{"compound": "clean m-ZrO2(-111)", "system": "C atom (in C4F4; bonded to 2 F and C, and to O of the surface) of reacted hexafluorobutadiene (split into C4F4 (on O and Zr) and 2 × F (on Zr)), coverage 0.75 per nm²", "method": "r2SCAN+rVV10", "remark": "other products may be lower", "shortest bond length C-F [Å]": 1.33, "longest bond length C-F [Å]": 1.48, "bond length C-C [Å]": 1.48, "bond length C-O (to the surface) [Å]": 1.35, "height above the adsorbate-free surface's top heavy atom [Å]": 0.9}